Computed values

[ωB97M-V//r2SCAN+rVV10] a-HfO2 with an areal fluorine density of 6.7×10¹⁴ cm⁻², reaction Hf* + 4 F* + 4 Sn(acac)2(g) → Hf vacancy + Hf(acac)4(g) + 4 SnF(acac)(g) at a top Hf atom (originally bonded to 5 F and 1 O), simulation cell with a 1.19 nm² cross-section parallel to the surface (remark: r2SCAN+rVV10 missed its lab check on which materials etch; one patch of a glass that a learned potential made; the surface is metastable, as it has a lower form): overall reaction energy per atom removed = 3.46 eV
[ωB97M-V//r2SCAN+rVV10] AlF3(s) (R-3c), etch reaction AlF3(s) + 2 H(Me2amd)(g) → AlF(Me2amd)2(g) + 2 HF(g) (Me2amd = N,N'-dimethylacetamidinate) (remark: only r2SCAN+rVV10 has a lab check's verdict): overall reaction energy per atom removed = 3.47 eV
[r2SCAN+rVV10] ZnCl2(s) (Pna21), etch reaction ZnCl2(s) + 2 HNMe2(g) → Zn(NMe2)2(g) + 2 HCl(g): overall reaction energy per atom removed = 4.17 eV
[RPBE//r2SCAN+rVV10] fluorinated β-Ga2O3(010) with 11.6 F/nm², reaction Ga* + 3 F* + 3 Sn(acac)2(g) → Ga vacancy + Ga(acac)3(g) + 3 SnF(acac)(g) at a top Ga atom (originally bonded to 3 F and 2 O), simulation cell with a 1.37 nm² cross-section parallel to the surface (remark: r2SCAN+rVV10 missed its lab check on which materials etch; the surface is metastable, as it has a lower form): overall reaction energy per atom removed = 0.35 eV
[rev-vdW-DF2//r2SCAN+rVV10] HfF4(100) slab, reaction Hf* + 4 F* + 2 PEt3(g) → Hf vacancy + HfF4(PEt3)2(g) at a top Hf atom (originally bonded to 6 F), simulation cell with a 1.52 nm² cross-section parallel to the surface (remark: not checked against measurements): overall reaction energy per atom removed = 1.03 eV
[RPBE//r2SCAN+rVV10] bulk TiO2 (P42/mnm), etch reaction TiO2(s) + 4 Hhfac(g) → Ti(hfac)4(g) + 2 H2O(g) (remark: only r2SCAN+rVV10 has a lab check's verdict): overall reaction energy per atom removed = 0.75 eV
[RPBE//r2SCAN+rVV10] elemental Cu in bulk form (Fm-3m), etch reaction Cu(s) + 2 HCOOH(g) → Cu(HCOO)2(g) + H2(g) (remark: only r2SCAN+rVV10 has a lab check's verdict): overall reaction energy per atom removed = 1.58 eV
[RPBE//r2SCAN+rVV10] β-ZrF4(100), reaction Zr* + 4 F* + 4 C2H6(g) → Zr vacancy + Zr(C2H5)4(g) + 4 HF(g) at a top Zr atom (originally bonded to 6 F), 1.54 nm² cell (remark: r2SCAN+rVV10 missed its lab check on which materials etch): overall reaction energy per atom removed = 11.00 eV
[HSE06-D3(BJ)//r2SCAN+rVV10] LaF3(0001) slab, reaction La* + 3 F* + Al(CH3)3(g) → La vacancy + LaF2(CH3)(g) + AlF(CH3)2(g) at a top La atom (originally bonded to 9 F), simulation cell with a 1.33 nm² cross-section parallel to the surface (remark: r2SCAN+rVV10 missed its lab check on which materials etch): overall reaction energy per atom removed = 6.58 eV
[rev-vdW-DF2//r2SCAN+rVV10] InF3(01-12) slab, reaction In* + 3 F* + 2 SiI4(g) → In vacancy + InFI2(g) + 2 SiFI3(g) at a top In atom (originally bonded to 6 F), simulation cell with a 1.17 nm² cross-section parallel to the surface (remark: r2SCAN+rVV10 missed its lab check on which materials etch): overall reaction energy per atom removed = 1.37 eV
[rev-vdW-DF2//r2SCAN+rVV10] GaF3(01-12) at its fivefold site, reaction Ga* + 3 F* + Zn(C2H5)2(g) → Ga vacancy + GaF2(C2H5)(g) + ZnF(C2H5)(g) at a top Ga atom (originally bonded to 5 F), 2.01 nm² cell (remark: r2SCAN+rVV10 missed its lab check on which materials etch): overall reaction energy per atom removed = 2.96 eV
[ωB97M-V//r2SCAN+rVV10] fluorinated monoclinic HfO2(-111), with 18.3 F per nm², reaction Hf* + 4 F* + 4 SiCl4(g) → Hf vacancy + HfCl4(g) + 4 SiFCl3(g) at a top Hf atom (originally bonded to already come out onto the surface, 6.3 Å from its site, and has 6 F), in a rebuilt form of the surface, 1.31 nm² cell (remark: r2SCAN+rVV10 missed its lab check on which materials etch; the surface has many rebuilt forms, and lower ones may exist; the surface is metastable, as it has a lower form): overall reaction energy per atom removed = 1.62 eV